formula	system	method	remark	average effective coordination number (ECN) of silicon atoms	average bond length d_avg at the Si site [angstrom]	mean Si Bader charge [e]	mean Δ(bond vector) far from dopants [angstrom]
isolated slab with 6 metal-atom layers built from bulk P21/c HfO2 in the (-111) orientation	with 2 H2O taken up on each face, doped with 1 Si for Hf per 44 Å² cell, dopants in the outermost cation layer	r2SCAN+rVV10	not checked against measurements; includes a lasting rearrangement of the host	4.0	1.626	3.21	0.01